[DFT-LDA] monoclinic Zr₆N₅ [C2/m, #12], fluorine atom occupying a nitrogen lattice site (site 1 of 3), substitution level 1/15: DOS within ~0.4 eV of E_F = 0.379 states/eV per atom
[HISS] cubic Ba₂YMoO₆ [Fm3̄m, #225], tungsten atom occupying a molybdenum lattice site, substitution level 1/4: DOS within ~0.4 eV of E_F = 0.340 states/eV per atom
[HSE06 hybrid DFT] tetragonal MgAgCu [P4/nmm, #129], iron atom occupying a copper lattice site, substitution level 1/8: DOS within ~0.4 eV of E_F = 0.253 states/eV per atom, spin polarisation near the Fermi level = -4.56 %, net μ_spin per cell = 2.857 μ_B, max. atomic spin moment m_s = 2.985 μ_B
[r2SCAN meta-GGA] rhombohedral Li₂NiO₆I [R3, #146], platinum atom occupying a nickel lattice site, substitution level 1/4 (remark: doubtful): DOS within ~0.4 eV of E_F = 0.313 states/eV per atom, spin polarisation near the Fermi level = -22.10 %, net μ_spin per cell = 7.683 μ_B, max. atomic spin moment m_s = 1.833 μ_B
[r2SCAN meta-GGA] tetragonal TaPt₁₂Al₃ [P4/mmm, #123], neutral aluminum vacancy defect (site 2 of 2), 32 atoms/cell: DOS within ~0.4 eV of E_F = 0.540 states/eV per atom
[vdW-DF3-opt2] Pd2AuSi4 [R-3m]: DOS within ~0.4 eV of E_F = 0.310 states/eV per atom
[vdW-DF2] orthorhombic Pb₄Si₄Ge₅C₃ [Imm2, #44] (remark: doubtful: it relaxed to a cell whose proportions differ from the given one's by over 8%): DOS within ~0.4 eV of E_F = 0.435 states/eV per atom
[DFT (PBEsol)] tetragonal ordered Hf₀.₂Ti₀.₈C [I4/m, #87]: DOS within ~0.4 eV of E_F = 0.160 states/eV per atom
[r2SCAN meta-GGA] tetragonal Sr₂Rh₄NiSb₃ [P4̄m2, #115], neutral strontium vacancy defect, 30 atoms/cell: DOS within ~0.4 eV of E_F = 0.707 states/eV per atom, spin polarisation near the Fermi level = -13.52 %, max. atomic spin moment m_s = 0.812 μ_B
[r2SCAN meta-GGA] triclinic ordered PtSe₁.₈Te₀.₂ [P1, #1], neutral platinum vacancy defect (site 2 of 5), 30 atoms/cell: DOS within ~0.4 eV of E_F = 0.350 states/eV per atom
[HSEsol] hexagonal AuAl [P6₃/mcm, #193]: DOS within ~0.4 eV of E_F = 0.167 states/eV per atom
[r2SCAN+SOC] tetragonal ScIrAu₂ [P4/mmm, #123], lanthanum atom occupying a scandium lattice site, substitution level 1/8: DOS within ~0.4 eV of E_F = 0.187 states/eV per atom
[BEEF-vdW] V2W3C2N3 [P3m1], O substituting for N (next to 6 W), 1 in 12: DOS within ~0.4 eV of E_F = 0.325 states/eV per atom
[r2SCAN meta-GGA] cubic V₂Pd [Fd3̄m, #227], cobalt atom occupying a palladium lattice site, substitution level 1/8: DOS within ~0.4 eV of E_F = 0.859 states/eV per atom, spin polarisation near the Fermi level = 1.49 %, max. atomic spin moment m_s = 1.834 μ_B
[r2SCAN meta-GGA] orthorhombic pentatantalum trisilicide [Fmmm, #69], indium atom occupying a tantalum lattice site (11-fold site), substitution level 1/20: DOS within ~0.4 eV of E_F = 0.331 states/eV per atom
[HSE06 hybrid DFT] rhombohedral Mo₃Se₃I [R3̄, #148], neutral molybdenum self-interstitial, 28 atoms/cell (remark: doubtful: the average over energy may be far from the value at the Fermi level itself, and can even change the other way): DOS within ~0.4 eV of E_F = 0.153 states/eV per atom